Au3Mg4Zn in P4/mmm / DFT (r2SCAN) / width of the hyperbolic region: 0.00 eV / average interband ε₂ between 800 and 2500 nm: 42
Al2SeSBr2 in Cm / r2SCAN+rVV10 / mean Bader atomic volume of aluminum: 5.6 Å3 / mean Bader atomic volume of selenium: 37.4 Å3 / mean Bader atomic volume of sulfur: 35.0 Å3 / mean Bader atomic volume of bromine: 39.2 Å3
BNi2Pd in Cmcm / DFT (r2SCAN) / minimum Ni–B interatomic distance: 2.03 Å / minimum Pd–B interatomic distance: 2.27 Å
La2PtIn3 in P63/mmc / DFT (r2SCAN) / formation energy: -0.76 eV atom⁻¹
Sc2ZrO in Cmmm / DFT (r2SCAN) / stiffness matrix element C11: 215 GPa / stiffness matrix element C12: 35.1 GPa / stiffness matrix element C13: 59.1 GPa / stiffness matrix element C22: 166 GPa / stiffness matrix element C23: 52.1 GPa / stiffness matrix element C33: 158 GPa
PdCrTeO6 in P42nm / DFT (r2SCAN) / magnitude of ms(Cr) with SOC: 2.36 μB / net μ_spin (SOC): 0.75 μB per formula unit
Pt3Zr7 in P63mc / DFT (r2SCAN) / interband contribution to ε2 at 3 eV: 12 / interband contribution to ε2 at 5 eV: 11
I8In2Ru in C2/m / r2SCAN+rVV10 shifted to the HSE06 gap / refractive index extrapolated to infinite wavelength: 2.32 / electronic contribution to the dielectric constant: 5.39 / real refractive index (589 nm): 2.56 / Δn (long-wavelength limit): 0.326 / 589 nm birefringence: 0.514 / direct absorption onset at α = 1 μm⁻¹: 2.31 eV